According to HSE06, a chlorine-for-oxygen substitution (Cl_O) in Ga–O glass (40 at.% Ga and 60 at.% O) (averaged over sites) (remark: this method missed its lab check; a learned potential made the glass; only 1 of 6 sites gave a value) has an ε_vert(0→+1) − E_VBM of 2.58 eV and a vertical trap depth below the conduction band edge for q = 0 → +1 of 1.14 eV.
At the HSE06 level, a thallium-for-titanium substitution (Tl_Ti) in Ti–O glass (33.3 at.% Ti and 66.7 at.% O) (averaged over sites) (remark: this method missed its lab check; a learned potential made the glass; only 1 of 6 sites gave a value) shows an ε_vert(-1→0) − E_VBM of 0.16 eV and a vertical trap depth below the conduction band edge for q = -1 → 0 of 4.03 eV.
At the HSE06 level, interstitial Cu in amorphous Sc2O3 (mean over sites) (remark: this method missed its lab check; a learned potential made the glass) shows an ε_vert(+3→+2) − E_VBM of 1.91 eV, a vertical trap depth below the conduction band edge for q = +3 → +2 of 3.58 eV, an ε_vert(+2→+1) − E_VBM of 3.77 eV, a vertical trap depth below the conduction band edge for q = +2 → +1 of 1.72 eV, an ε_vert(+1→+2) − E_VBM of 0.64 eV and a vertical trap depth below the conduction band edge for q = +1 → +2 of 4.85 eV.
At the HSE06 level, gold at an interstitial site (Au_i) in Si–O glass (33.3 at.% Si and 66.7 at.% O) (averaged over sites) (remark: this method missed its lab check; a learned potential made the glass; HSE06 spreads holes too much in silica; often inside a band) shows an ε_vert(+1→+2) − E_VBM of -0.93 eV and a vertical trap depth below the conduction band edge for q = +1 → +2 of 8.42 eV.
At the HSE06 level, O vacancy in amorphous LaAlO3 (mean over sites) (remark: this method missed its lab check; a learned potential made the glass; often inside a band) shows an ε_vert(-1→-2) − E_VBM of 5.84 eV and a vertical trap depth below the conduction band edge for q = -1 → -2 of -0.61 eV.
At the HSE06 level, a strontium-for-lanthanum substitution (Sr_La) in La–Si–O glass (18.2 at.% La, 18.2 at.% Si and 63.6 at.% O) (averaged over sites) (remark: this method missed its lab check; a learned potential made the glass; only 1 of 6 sites gave a value) shows an ε_vert(-1→0) − E_VBM of -0.20 eV and a vertical trap depth below the conduction band edge for q = -1 → 0 of 5.97 eV.
At the HSE06 level, an antimony-for-aluminum substitution (Sb_Al) in Al–Mg–O glass (28.6 at.% Al, 14.3 at.% Mg and 57.1 at.% O) (averaged over sites) (remark: this method missed its lab check; a learned potential made the glass) shows an ε_vert(0→+1) − E_VBM of 0.26 eV, a vertical trap depth below the conduction band edge for q = 0 → +1 of 4.92 eV, an ε_vert(-1→0) − E_VBM of 2.85 eV and a vertical trap depth below the conduction band edge for q = -1 → 0 of 2.32 eV.
According to HSE06, a nickel-for-silicon substitution (Ni_Si) in Si–N–O glass (36.4 at.% Si, 18.2 at.% N and 45.5 at.% O) (averaged over sites) (remark: this method missed its lab check in oxides; a learned potential made the glass; HSE06 spreads holes too much in silica) has an ε_vert(0→-1) − E_VBM of 2.16 eV, a vertical trap depth below the conduction band edge for q = 0 → -1 of 3.27 eV, an ε_vert(-1→-2) − E_VBM of 4.20 eV, a vertical trap depth below the conduction band edge for q = -1 → -2 of 1.25 eV, an ε_vert(-2→-1) − E_VBM of 1.79 eV and a vertical trap depth below the conduction band edge for q = -2 → -1 of 3.69 eV.
At the HSE06 level, a titanium-for-hafnium substitution (Ti_Hf) in Hf–Si–O glass (16.7 at.% Hf, 16.7 at.% Si and 66.7 at.% O) (averaged over sites) (remark: this method missed its lab check; a learned potential made the glass; only 3 of 6 sites gave a value; often inside a band) shows an ε_vert(-1→-2) − E_VBM of 6.51 eV and a vertical trap depth below the conduction band edge for q = -1 → -2 of -0.56 eV.
According to HSE06, a zirconium-for-yttrium substitution (Zr_Y) in Y–O glass (40 at.% Y and 60 at.% O) (averaged over sites) (remark: this method missed its lab check; a learned potential made the glass; only 2 of 6 sites gave a value) has an ε_vert(-1→0) − E_VBM of 3.94 eV and a vertical trap depth below the conduction band edge for q = -1 → 0 of 1.32 eV.
At the HSE06 level, a hydrogen-for-oxygen substitution (H_O) in La–O glass (40 at.% La and 60 at.% O) (averaged over sites) (remark: this method missed its lab check; a learned potential made the glass) shows an ε_vert(0→+1) − E_VBM of 3.23 eV and a vertical trap depth below the conduction band edge for q = 0 → +1 of 1.54 eV.
At the HSE06 level, a fluorine-for-oxygen substitution (F_O) in Hf–O glass (33.3 at.% Hf and 66.7 at.% O) (averaged over sites) (remark: this method missed its lab check; a learned potential made the glass; only 2 of 6 sites gave a value) shows an ε_vert(0→+1) − E_VBM of 3.60 eV and a vertical trap depth below the conduction band edge for q = 0 → +1 of 2.08 eV.
At the HSE06 level, a sulfur-for-oxygen substitution (S_O) in Ge–O glass (33.3 at.% Ge and 66.7 at.% O) (averaged over sites) (remark: this method missed its lab check; a learned potential made the glass) shows an ε_vert(+1→0) − E_VBM of 2.48 eV, a vertical trap depth below the conduction band edge for q = +1 → 0 of 2.75 eV, an ε_vert(0→+1) − E_VBM of 0.11 eV, a vertical trap depth below the conduction band edge for q = 0 → +1 of 5.11 eV, an ε_vert(-1→0) − E_VBM of 3.72 eV and a vertical trap depth below the conduction band edge for q = -1 → 0 of 1.50 eV.
At the HSE06 level, a silver-for-aluminum substitution (Ag_Al) in Al–O glass (40 at.% Al and 60 at.% O) (averaged over sites) (remark: this method missed its lab check; a learned potential made the glass; only 1 of 6 sites gave a value) shows an ε_vert(+1→0) − E_VBM of 1.53 eV, a vertical trap depth below the conduction band edge for q = +1 → 0 of 4.14 eV, an ε_vert(0→+1) − E_VBM of -0.34 eV and a vertical trap depth below the conduction band edge for q = 0 → +1 of 6.02 eV.
According to HSE06, carbon at an interstitial site (C_i) in Al–N glass (50 at.% Al and 50 at.% N) (averaged over sites) (remark: this method missed its lab check in oxides; a learned potential made the glass) has an ε_vert(+1→0) − E_VBM of 3.23 eV, a vertical trap depth below the conduction band edge for q = +1 → 0 of 0.30 eV, an ε_vert(0→+1) − E_VBM of 0.51 eV, a vertical trap depth below the conduction band edge for q = 0 → +1 of 3.01 eV, an ε_vert(-1→0) − E_VBM of 1.02 eV and a vertical trap depth below the conduction band edge for q = -1 → 0 of 2.53 eV.
At the HSE06 level, a copper-for-zirconium substitution (Cu_Zr) in Zr–O glass (33.3 at.% Zr and 66.7 at.% O) (averaged over sites) (remark: this method missed its lab check; a learned potential made the glass; only 1 of 6 sites gave a value) shows an ε_vert(-1→0) − E_VBM of 0.22 eV and a vertical trap depth below the conduction band edge for q = -1 → 0 of 5.02 eV.
According to HSE06, an oxygen monovacancy (V_O) in Nb–O glass (28.6 at.% Nb and 71.4 at.% O) (averaged over sites) (remark: this method missed its lab check; a learned potential made the glass; only 1 of 6 sites gave a value) has an ε_vert(-2→-1) − E_VBM of 3.41 eV and a vertical trap depth below the conduction band edge for q = -2 → -1 of 0.89 eV.
According to HSE06, a lead-for-hafnium substitution (Pb_Hf) in Hf–Si–N–O glass (18.2 at.% Hf, 18.2 at.% Si, 18.2 at.% N and 45.5 at.% O) (averaged over sites) (remark: this method missed its lab check in oxides; a learned potential made the glass) has an ε_vert(0→-1) − E_VBM of 3.16 eV, a vertical trap depth below the conduction band edge for q = 0 → -1 of 1.23 eV, an ε_vert(-1→0) − E_VBM of 0.50 eV, a vertical trap depth below the conduction band edge for q = -1 → 0 of 3.92 eV, an ε_vert(-1→-2) − E_VBM of 2.76 eV and a vertical trap depth below the conduction band edge for q = -1 → -2 of 1.62 eV.
At the HSE06 level, a sulfur-for-aluminum substitution (S_Al) in Al–Hf–O glass (25 at.% Al, 12.5 at.% Hf and 62.5 at.% O) (averaged over sites) (remark: this method missed its lab check; a learned potential made the glass; often inside a band) shows an ε_vert(+2→+3) − E_VBM of -0.41 eV and a vertical trap depth below the conduction band edge for q = +2 → +3 of 6.24 eV.
At the HSE06 level, In on Si's site in amorphous Si3N4 (mean over sites) (remark: this method missed its lab check in oxides; a learned potential made the glass; only 3 of 6 sites gave a value) shows an ε_vert(-3→-2) − E_VBM of 1.82 eV and a vertical trap depth below the conduction band edge for q = -3 → -2 of 2.44 eV.
At the HSE06 level, an indium-for-silicon substitution (In_Si) in Si–N–O glass (40 at.% Si, 40 at.% N and 20 at.% O) (averaged over sites) (remark: this method missed its lab check in oxides; a learned potential made the glass; only 1 of 6 sites gave a value) shows an ε_vert(-1→0) − E_VBM of 0.45 eV, a vertical trap depth below the conduction band edge for q = -1 → 0 of 4.17 eV, an ε_vert(-1→-2) − E_VBM of 4.74 eV and a vertical trap depth below the conduction band edge for q = -1 → -2 of -0.51 eV.
According to HSE06, a carbon-for-aluminum substitution (C_Al) in Al–N–O glass (42.9 at.% Al, 14.3 at.% N and 42.9 at.% O) (averaged over sites) (remark: this method missed its lab check in oxides; a learned potential made the glass; only 2 of 6 sites gave a value) has an ε_vert(+1→0) − E_VBM of 4.50 eV and a vertical trap depth below the conduction band edge for q = +1 → 0 of -0.19 eV.
According to HSE06, an iron-for-indium substitution (Fe_In) in In–Ga–Zn–O glass (14.3 at.% In, 14.3 at.% Ga, 14.3 at.% Zn and 57.1 at.% O) (averaged over sites) (remark: this method missed its lab check; a learned potential made the glass) has an ε_vert(+1→0) − E_VBM of 2.05 eV, a vertical trap depth below the conduction band edge for q = +1 → 0 of 0.64 eV, an ε_vert(-1→0) − E_VBM of 1.92 eV and a vertical trap depth below the conduction band edge for q = -1 → 0 of 0.77 eV.
At the HSE06 level, a titanium-for-tantalum substitution (Ti_Ta) in Ta–O glass (28.6 at.% Ta and 71.4 at.% O) (averaged over sites) (remark: this method missed its lab check; a learned potential made the glass) shows an ε_vert(0→-1) − E_VBM of 2.79 eV, a vertical trap depth below the conduction band edge for q = 0 → -1 of 2.10 eV, an ε_vert(-2→-1) − E_VBM of 3.54 eV and a vertical trap depth below the conduction band edge for q = -2 → -1 of 1.35 eV.
At the HSE06 level, an yttrium-for-indium substitution (Y_In) in In–O glass (40 at.% In and 60 at.% O) (averaged over sites) (remark: this method missed its lab check; a learned potential made the glass; only 1 of 6 sites gave a value) shows an ε_vert(0→+1) − E_VBM of -0.25 eV and a vertical trap depth below the conduction band edge for q = 0 → +1 of 2.35 eV.
At the HSE06 level, a carbon-for-silicon substitution (C_Si) in Al–Si–O glass (25 at.% Al, 12.5 at.% Si and 62.5 at.% O) (averaged over sites) (remark: this method missed its lab check; a learned potential made the glass; HSE06 spreads holes too much in silica) shows an ε_vert(-1→0) − E_VBM of 2.16 eV and a vertical trap depth below the conduction band edge for q = -1 → 0 of 3.57 eV.
At the HSE06 level, a lead-for-aluminum substitution (Pb_Al) in Zr–Al–O glass (18.2 at.% Zr, 18.2 at.% Al and 63.6 at.% O) (averaged over sites) (remark: this method missed its lab check; a learned potential made the glass) shows an ε_vert(+1→0) − E_VBM of 4.13 eV, a vertical trap depth below the conduction band edge for q = +1 → 0 of 1.14 eV, an ε_vert(0→+1) − E_VBM of 1.01 eV, a vertical trap depth below the conduction band edge for q = 0 → +1 of 4.26 eV, an ε_vert(0→-1) − E_VBM of 3.30 eV and a vertical trap depth below the conduction band edge for q = 0 → -1 of 1.97 eV.